Calculated properties

monoclinic O2Zr in No. 14, In substituting for Zr
functional: the study of a defect (r2SCAN, against HSE06's band edges)
defect's formation energy in mid-gap, under the growth that favours it: 0.40 eV

BGa7N8 in No. 8, Cr substituting for Ga
functional: the study of a defect (r2SCAN, against HSE06's band edges)
defect's formation energy in mid-gap, under the growth that favours it: 1.12 eV

zinc-blende AlP, interstitial P
functional: the study of a defect (r2SCAN, against HSE06's band edges)
defect's formation energy in mid-gap, under the growth that favours it: 3.39 eV
interstitial's formation energy in mid-gap, from its element: 3.39 eV

GaTaO4 in Pnc2, Ti on Ga's site
functional: the study of a defect (r2SCAN, against HSE06's band edges)
defect's formation energy in mid-gap, under the growth that favours it: -0.91 eV

ordered CuAlTe0.5S1.5 in No. 5, Br interstitial defect
functional: the study of a defect (r2SCAN, against HSE06's band edges)
defect's formation energy in mid-gap, under the growth that favours it: 3.30 eV
interstitial's formation energy in mid-gap, from its element: 2.06 eV

AgCuGa2O4 in No. 187, Al interstitial defect
functional: the study of a defect (r2SCAN, against HSE06's band edges)
defect's formation energy in mid-gap, under the growth that favours it: 4.96 eV
interstitial's formation energy in mid-gap, from its element: -1.20 eV

MgHgSi2As4 in I-4, Ga on Si's site
functional: the study of a defect (r2SCAN, against HSE06's band edges)
defect's formation energy in mid-gap, under the growth that favours it: 0.39 eV
defect's formation energy in mid-gap on its cheapest site, under the growth that favours it: 0.38 eV

Ag2BeS4Si in No. 82, H interstitial defect
functional: the study of a defect (r2SCAN, against HSE06's band edges)
defect's formation energy in mid-gap, under the growth that favours it: 1.99 eV

AlCdCuS3 in No. 8, Fe substituting for Al
functional: the study of a defect (r2SCAN, against HSE06's band edges)
defect's formation energy in mid-gap, under the growth that favours it: 0.14 eV

Sr5Ga6O14 in P21/c, interstitial Au
functional: the study of a defect (r2SCAN, against HSE06's band edges)
defect's formation energy in mid-gap, under the growth that favours it: 2.68 eV
mid-gap cost of interstitial Au from its element: 2.68 eV

defect spinel O8Ti3Zn2, Al substituting for Ti
functional: the study of a defect (r2SCAN, against HSE06's band edges, with one trapped carrier's self-interaction removed)
defect's formation energy in mid-gap, under the growth that favours it: 0.81 eV

AgCsPSe3 in No. 14, Pd substituting for Ag
functional: the study of a defect (r2SCAN+rVV10, against HSE06's band edges)
defect's formation energy in mid-gap, under the growth that favours it: 0.97 eV